With r²SCAN shifted to the HSE06 gap, we obtain for K2Tc3Se6 in C2/c a calculated onset above band gap of 0.18 eV, an onset of direct absorption at 10 per μm of 2.14 eV, a direct absorption at 589 nm of 8.5 per μm and an efficiency of an ideal solar cell 0.5 μm thick by direct absorption of 24.5 %.
Calculations on Ag2HgAuCl6 in P1 with r²SCAN+rVV10 shifted to the HSE06 gap yield a calculated onset above band gap of 0.06 eV, an onset of direct absorption at 10 per μm of 1.60 eV, a direct absorption at 589 nm of 9.3 per μm and an efficiency of an ideal solar cell 0.5 μm thick by direct absorption of 22.4 %.
Calculations on the Mössbauer signal from 193Ir nuclei in CaIrZnIn in C2/m, #12 with DFT (r2SCAN) yield an isomer shift against Ir metal (Ir) of 0.57 mm/s.
With r²SCAN+rVV10, we obtain for RbBiPo₂ in R3̄m, #166 a quadrupole coupling size (Bi) of 2.24 MHz, a highest NQR line (Bi) of 0.374 MHz, a field gradient Vzz (Po) of -12.0 ×10²¹ V/m² and a field gradient's asymmetry (Po) of 0.00.
Calculations on Sr3Al2ZrO8 in P-3m1 with DFT (r2SCAN) yield an electron mass (in the ab plane) of 0.57 m_e and an electron mass (along c) of 0.71 m_e.
Calculations on Tl₂Mo₉S₁₁ in R3̄, #148 with DFT (r2SCAN) yield a formation energy of -0.76 eV/atom.
With DFT (r2SCAN), we obtain for DyMnSi in Pnma, #62 a formation energy of -0.67 eV/atom.
With r²SCAN+rVV10, we obtain for C₆H₁₄Mn₂N₂O₁₀P₂ in P2₁/c, #14 a formation energy of -0.97 eV/atom.
Calculations on the Mössbauer signal from 119Sn nuclei in FeSn₂F₁₁ in Ibam, #72 with DFT (r2SCAN) yield an isomer shift against CaSnO3 or SnO2 (Sn) of -0.44 mm/s, a quadrupole splitting (Sn) of -0.36 mm/s, a field gradient Vzz (Sn) of 4.30 ×10²¹ V/m² and a field gradient's asymmetry (Sn) of 0.11.
With DFT (r2SCAN), we obtain for Sr₂Pt₄InAl₃ in P4̄m2, #115 a states at Fermi level with spin-orbit coupling of 0.44 per eV per atom.
With r²SCAN+U, we obtain for KCr(CO3)(PO4) in P21 an effective density of valence states at 300 K of 9e+19 per cm³, a distance to the next valence band of its spin of 0.14 eV and a distance to the valence top of the other spin of 0.47 eV.
With r²SCAN+U+rVV10, we obtain for K₂MnCrCl₆ in I4/m, #87 a magnetic moment of 0.00 μB/atom.
With r²SCAN+rVV10, we obtain for Tl₃La₂ScS₆ in C2/m, #12 a distance to the next valence band of 1.03 eV.
With DFT (r2SCAN), we obtain for CaBe2Ge2-type LaPt₂Ge₂ a unscreened plasma energy of free electrons of 4.49 eV, a least unscreened plasma energy over polarisations of 2.21 eV, a lowest plasmon of 13.55 eV, a plasmonic quality −ε1/ε2 at 633 nm of 0.26, a sunlight absorbed by an opaque piece of 43 % and a daylight through a 10 nm film of 39 %.
Calculations on Li₄(OH)₃I in P2₁/m, #11 with DFT (r2SCAN) yield a mean Bader charge (Li) of 0.89 e, a mean Bader charge (O) of -1.46 e, a mean Bader charge (H) of 0.55 e and a mean Bader charge (I) of -0.83 e.
With DFT (r2SCAN), we obtain for Y₄MgAgAl₂ in R3̄m, #166 an interband ε2 (3 eV) of 13 and an interband ε2 (5 eV) of 4.5.
Calculations on FrHS₂O₆F₂ in C2/c, #15 with DFT (r2SCAN) yield a field gradient Vzz (S) of 9.08 ×10²¹ V/m², a field gradient's asymmetry (S) of 0.58, a quadrupole coupling size (S) of 15.2 MHz, a highest NQR line (S) of 8.04 MHz, a field gradient Vzz (F) of 24.1 ×10²¹ V/m² and a field gradient's asymmetry (F) of 0.01.
Calculations on YCuS₂ in P3m1, #156 with DFT (r2SCAN) yield a calculated least direct gap of 2.25 eV.
Calculations on NaCoIO₆ in P312, #149 with DFT (r2SCAN) yield a sizes of spin moments (with spin-orbit coupling, Co) of 0.74 μB and a net spin moment (with spin-orbit coupling) of 1.00 μB per formula unit.
With r²SCAN+rVV10, we obtain for KNa₂IrBr₆ in R3, #146 a formation energy of -1.20 eV/atom.
Calculations on Zr6Co23 in Fm-3m with DFT (r2SCAN) yield a states at the Fermi level of 0.68 per eV per atom.
With hybrid DFT (HSE06), we obtain for TaMnCoAl in F-43m a calculated least direct gap of 1.58 eV, a calculated band gap with spin-orbit coupling of 1.33 eV and a calculated least direct gap with spin-orbit coupling of 1.33 eV.
With DFT (r2SCAN), we obtain for Mg4Rh2Ag in R-3m a states at the Fermi level per eV per atom of its element (Rh 4d) of 0.33 and a states at the Fermi level per eV per atom of its element (Ag 4d) of 0.043.
With DFT (r2SCAN), we obtain for Ca₂CuIrN₂ in Pmmm, #47 a shear modulus of 56.1 GPa, a Young's modulus of 145 GPa, a Poisson ratio of 0.29, a density of 6.32 g/cm³, a hydrostatic bulk modulus of 99.6 GPa and a universal anisotropy index of 3.1.
With r²SCAN+rVV10, we obtain for Sr(HSeO₃)₂ (strontium hydrogen selenite) in P1̄, #2 an elastic constant (C45) of 0.5 GPa, an elastic constant (C46) of 2.0 GPa and an elastic constant (C56) of -1.1 GPa.
Calculations on Zr₂CoZn₁₆ in R3m, #160 with r²SCAN + SOC yield an orbital moments (spins along c, Co) of 0.078 μB and an orbital moments (spins along a, Co) of 0.079 μB.
Calculations on TlCaTeBr in R3m, #160 with r²SCAN shifted to the HSE06 gap + SOC yield a calculated onset above band gap of 0.48 eV, an onset of direct absorption at 10 per μm of 3.08 eV, a direct absorption at 589 nm of 0.00 per μm and an efficiency of an ideal solar cell 0.5 μm thick by direct absorption of 6.2 %.
Calculations on K₃Li₂PdF₉ in P3̄m1, #164 with r²SCAN + SOC yield a valence spin splitting of 0.00 meV, a valence spin splitting coefficient α of 0.00 eV Å, a conduction spin splitting of 0.00 meV and a conduction spin splitting coefficient α of 0.00 eV Å.
With DFT (r2SCAN), we obtain for Sr20Ta8O39 in P1 a formation energy of -3.19 eV/atom.
With DFT (r2SCAN), we obtain for K₂Cu₂PdSe₄ in C2/m, #12 a volume of 22.6 Å³/atom.
Calculations on BaH₂Br₄ in Fdd2, #43 with hybrid DFT (HSE06) yield a calculated least direct gap of 5.46 eV and a calculated band gap with spin-orbit coupling of 5.38 eV.
Calculations on SrCoHf₂N₄ in Cmcm, #63 with DFT (r2SCAN) yield an electron density of states mass of 1.7 m_e, an effective density of conduction states at 300 K of 5.6e+19 per cm³, a distance to the next conduction band of its spin of 0.00 eV, a hole mass of 2.8 m_e, a hole density of states mass of 4.9 m_e and an effective density of valence states at 300 K of 2.7e+20 per cm³.